First-principles data

Within dielectric-dependent r²SCAN hybrid on r²SCAN geometries, Si-site Cu at the 90° C-core Shockley partial in SiC (space group F-43m) (Burgers vector 1/6⟨112⟩, line along ⟨110⟩, glide plane (111), core structure: glide set, with the double-period reconstruction, one defect per 12.3 Å of line) (remark: the same calculation in r2SCAN missed its lab check in Si) is found to have a defect–dislocation binding energy for q = 0, positive for attraction of 1.71 eV.
Within dielectric-dependent r²SCAN hybrid on r²SCAN geometries, interstitial Zn at the As core of the vacancy-type Frank partial dislocation in GaAs (space group F-43m) (b = 1/3⟨111⟩, ξ = ⟨110⟩, SF plane (111), best core geometry from the search, supercell length 16.0 Å per defect along the line) (remark: the same calculation in r2SCAN missed its lab check in Si) is found to have a defect–dislocation interaction energy at E_F = E_g/2 above the VBM, attraction counted as positive, charge 0 at the core and +2 in bulk of 2.37 eV.
S on P's site at the P core of the 90° Shockley partial in InP (space group F-43m) (Burgers vector 1/6⟨112⟩, line along ⟨110⟩, glide plane (111), core structure: glide set, with the double-period reconstruction, one defect per 16.7 Å of line) was studied in r2SCAN (remark: this method missed its lab check in Si; includes the potential of a charged line, which depends on the cell), where its segregation energy to the dislocation with E_F at VBM + 0.49 eV, sign chosen so that positive means attraction equals 0.00 eV and its segregation energy to the dislocation with E_F at VBM + 1.03 eV, sign chosen so that positive means attraction equals 1.00 eV.
Within dielectric-dependent r²SCAN hybrid on r²SCAN geometries, interstitial Zn at the 90° Shockley partial in Si (space group Fd-3m) (Burgers vector 1/6⟨112⟩, line along ⟨110⟩, glide plane (111), core structure: glide set, with the single-period reconstruction, one defect per 15.4 Å of line) (remark: the same calculation in r2SCAN missed its lab check; the clean core has a lower form, which was corrected for) is found to have a defect–dislocation interaction energy at E_F = E_g/2 above the VBM, attraction counted as positive, charge 0 at the core and +1 in bulk of 0.94 eV.